{"compound": "A15 Nb3Si", "space_group": "Pm-3n", "method": "DFT-PBEsol", "Poisson's ratio (Hill)": 0.298, "polycrystalline longitudinal elastic wave velocity vl [km s⁻¹]": 6.354, "polycrystalline shear wave velocity [km s⁻¹]": 3.405, "θD from elastic constants [K]": 447.4, "lab value": "Debye temperature 310 K (A15)"}